silicon (Si), (Au(Si) + C(i)) complex, charge -2, spin 1/2, about Cs symmetry, nucleus: Si with 1 C at 1.82 Å, 3 Si at 2.34 to 2.49 Å and 1 Au at 2.52 Å, 1.82 Å from the atom with the most spin | HSE06 (remark: the isotropic part lacks core polarization) | principal ²⁹Si hyperfine value (smallest in size): 27.9 MHz | principal ²⁹Si hyperfine value (middle in size): 29.8 MHz | principal ²⁹Si hyperfine value (largest in size): 30.9 MHz
zirconium trialuminide (Al3Zr) (Pm-3m, No. 221), V(Zr) center | r²SCAN (remark: this method missed its lab check on diffusion in compounds) | effective formation energy (stoichiometric crystal at 300 °C): 0.67 eV
Σ11 (113)[1-10] symmetric tilt grain boundary in CsCl-type RhAl | r²SCAN (remark: not checked against measurements) | work of separation: 3.40 J/m²
aqueous cleavage of the Ge-S bond of Ge(OH)3-SGeH3 (a cluster model of sulfur-passivated germanium) by HCl, 3 additional explicit water molecules, 1 M preassociated etchant, associative pathway | ωB97M-V/SMD//B3LYP-D4 (remark: this method missed its lab check) | Gibbs energy of the reactant complex relative to the separated reactants (25 °C): 12.0 kJ/mol | Gibbs energy of the first transition state relative to the separated reactants (Ge-Cl forms and H transfer, 25 °C): 74.5 kJ/mol | Gibbs energy of the intermediate relative to the separated reactants (adduct, 25 °C): 70.7 kJ/mol | Gibbs energy of the product complex relative to the separated reactants (25 °C): 28.3 kJ/mol
free-standing (110) slab of tetragonal (P42/nmc) Hf0.5Zr0.5O2 with 6 cation layers, hkl for a 3.6 × 3.6 × 5.2 Å cell, Hf/Zr planes alternating, 2 × (O → 2 F) per face per 26 Å² | r2SCAN on r2SCAN+rVV10 geometries (remark: not checked against measurements; it may have no barrier to the lower form; only metastable) | surface energy (mean of both faces, relative to the crystal and free HF and H2O at 0 K): -1.52 J/m2 | energy relative to the bulk monoclinic (P21/c) phase and free HF and H2O at 0 K: -299.4 meV per cation | energy change from the bare film (per O replaced by 2 F, taking up HF and giving off H2O, negative if favorable): -2.812 eV | magnitude of the difference between its faces' vacuum levels: 0.00 eV
amorphous multicomponent oxide with In, Ga and Zn cations in a mole ratio of 5:1:6, O atom (bonded to 1 In, 1 Ga and 1 Zn at 1.84 to 2.05 Å), defect-free, melt-quenched sample 3 | r2SCAN with semicore states (remark: such values missed their lab check; a learned potential made the glass) | quadrupole coupling C_Q of ¹⁷O: 4.67 MHz
Au segregated at the Σ9 (221)[1-10] symmetric tilt grain boundary in fcc Cu, Γ = 1/0.77 atoms/nm² | r²SCAN (remark: only its sign was checked against measurements) | Rice-Wang change in the work of separation per solute atom (negative if embrittling) (solute left where the cleavage finds it): -0.32 eV | change in the work of separation per area (solute left where the cleavage finds it): -0.07 J/m²
SnO2 (tetragonal, P42/mnm) with 4.17% Ta occupancy of the Sn site (1.1×10²¹ cm⁻³), neutral dopants in a periodic supercell, undoped r2SCAN lattice parameters, without SOC | LAK on r2SCAN geometries (remark: not checked against measurements) | Fermi level above the conduction band edge (undoped host with as many electrons in rigid bands): 1.250 eV | density of states at the Fermi level (undoped host with as many electrons in rigid bands): 1.8e+21 per eV per cm³
single Ru atom adsorbed at the B step edge (triangular microfacet) of Ir(111) | transition-state theory on r2SCAN+rVV10 (remark: this method missed its lab check on barriers; functionals disagree on its spin) | rate per path of hopping along the step's foot (25 °C): 0.016 s⁻¹ | rate per path of hopping along the step's foot (100 °C): 11 s⁻¹ | rate per path of hopping along the step's foot (250 °C): 19000 s⁻¹ | rate per path of hopping along the step's foot (400 °C): 1.2e+06 s⁻¹
InGaZnO4 (amorphous), Zn atom (neighbours O at 1.95, 1.95, 1.98 and 2.00 Å; nearest metal Zn at 2.93 Å; 4.25 Å from the defect) at an O vacancy (charge +1; the missing O was bonded to 2 Ga and 2 Zn; nearest metals Ga at 1.6 Å, Zn at 1.9 Å, Zn at 2.4 Å, Ga at 2.4 Å and Zn at 3.5 Å) | HSE06 on r2SCAN geometries (remark: a learned potential made the glass; this form is never the stable one in HSE06) | net s spin on the atom (in its PAW sphere): 0.002 electrons | net p spin on the atom (in its PAW sphere): 0.004 electrons | net d spin on the atom (in its PAW sphere): 0.002 electrons
gas-phase reaction TiMe4 + NH3 → TiMe3(NH2) + CH4 | CCSD(T)//PBE0-D3(BJ) (remark: not checked against measurements) | reaction enthalpy at 298 K: -115.7 kJ/mol
anosovite-type tantalum(V) nitride, Co(i) center | HSE06 | distance from the Co atom to its nearest neighbour, N (charge +2): 2.20 Å | distance from the Co atom to its nearest neighbour, N (charge +1): 2.02 Å
CaPdCd (Pnma, No. 62), r2SCAN-optimized geometry with lattice parameters b < a < c | PBEsol + Boltzmann transport with a constant relaxation time (remark: the same calculation in r2SCAN missed its lab check on Hall coefficients for a constant mean free path; a component's sign depends on the scattering that is assumed) | ordinary weak-field Hall coefficient at 295 K (negative if electron-like) (field along a): -0.033 ×10⁻¹⁰ m³/C | ordinary weak-field Hall coefficient at 295 K (negative if electron-like) (field along b): -1.14 ×10⁻¹⁰ m³/C | ordinary weak-field Hall coefficient at 295 K (negative if electron-like) (field along c): -1.01 ×10⁻¹⁰ m³/C | ordinary weak-field Hall coefficient at 295 K (negative if electron-like) (averaged over directions): -0.727 ×10⁻¹⁰ m³/C
β-Si3N4(0001) substrate with reactive-site densities of 6.0 NH2/nm² and 6.0 NH/nm², reaction N-H* + SiH2I2 → N-SiH2I* + HI (first ligand exchange), surface cell area 1.50 nm² | ωB97M-V//r2SCAN+rVV10 (remark: r2SCAN+rVV10 missed its lab check on barriers) | activation barrier (from the adsorbed state): 0.24 eV | transition-state energy (relative to the separated reactants): -0.45 eV | reverse barrier (from the adsorbed products): 0.62 eV | overall barrier (largest rise from any state to a later one, desorption included): 0.84 eV
amorphous HfF4, reaction Hf* + 4 F* + 4 CH4(g) → Hf vacancy + Hf(CH3)4(g) + 4 HF(g) at a top Hf atom (originally bonded to 6 F), 1.39 nm² cell | RPBE//r2SCAN+rVV10 (remark: r2SCAN+rVV10 missed its lab check on which materials etch; one site of one small amorphous model) | overall reaction energy per atom removed: 10.27 eV
CH2C(O)CHCC(ads) on CoSi2(111) with Si termination | RPBE//rev-vdW-DF2 (remark: the same calculation in rev-vdW-DF2 missed its lab check) | formation energy (against CH4(g), H2O(g) and H2(g)): 8.45 eV